First-principles data

Within DFT (r2SCAN), P substituting for Al at the Σ3 (112)[1-10] symmetric tilt grain boundary in CsCl-type NiAl (substituting on the most open Al site, one solute atom per 0.80 nm²) (remark: not checked against measurements) is found to have an energy change on moving the solute from a substitutional site in bulk NiAl to the segregation site of -0.09 eV.

Al-site Cl at the commensurate NiAl(110)/3C-SiC(111) heterointerface, Si-terminated on the SiC side (one impurity atom per 1.16 nm², near-coincidence match of 10:14 surface cells, in-plane rotation 10.9°, misfit accommodated by straining SiC 1.4% and -0.6%) was studied in DFT (r2SCAN) (remark: not checked against measurements; an idealized interface, with no sites tried inside the SiC), where its impurity segregation energy at the most favourable site with respect to a substitutional lattice site in bulk NiAl (negative = exothermic) equals -2.84 eV.

Within RPBE, substitutional S on Ni sites at the NiAl(110)/TaN(0001) interface (WC-type TaN, Ta-terminated) (one impurity atom per 1.51 nm², near-coincidence match of 13:20 surface cells, in-plane rotation 16.1°, misfit accommodated by straining TaN 1.5% and -0.6%) (remark: not checked against measurements; an idealized interface, with no sites tried inside the TaN) is found to have an impurity segregation energy at the most favourable site with respect to a substitutional lattice site in bulk NiAl (negative = exothermic) of -1.92 eV.

Cl substituting for Al at the coincidence interface of NiAl(110) with bcc Ta(110) (one solute atom per 0.70 nm², matched at 2:3 surface cells, rotated by 0°, Ta strained by 0.1% and 0.1%) was studied in DFT-PBEsol (remark: not checked against measurements; an idealized interface, with no sites tried inside the Ta), where its impurity segregation energy at the most favourable site with respect to a substitutional lattice site in bulk NiAl (negative = exothermic) equals -1.64 eV.

Al-site Cl at the coincidence interface of NiAl(110) on O-terminated α-quartz SiO₂(0001) (one impurity atom per 1.74 nm², near-coincidence match of 15:8 surface cells, in-plane rotation 30°, misfit accommodated by straining SiO₂ 2.9% and 0.8%) was studied in RPBE (remark: not checked against measurements; an idealized interface, with no sites tried inside the SiO2; the partner has distorted; a lower, rearranged form isn't counted; the solute relaxes over 1 Å off that site), where its impurity segregation energy at the most favourable site with respect to a substitutional lattice site in bulk NiAl (negative = exothermic) equals -3.64 eV.

Cl substituting for Al at the coincidence interface of NiAl(110) with Ru(0001) (substituting for Al 0.7 Å from the interface plane, one solute atom per 0.93 nm², matched at 8:15 surface cells, rotated by 30°, Ru strained by -0.2% and -2.2%) was studied in DFT (r2SCAN) (remark: not checked against measurements; an idealized interface, with no sites tried inside the Ru), where its energy change on moving the solute from a substitutional site in bulk NiAl to the segregation site equals -0.67 eV.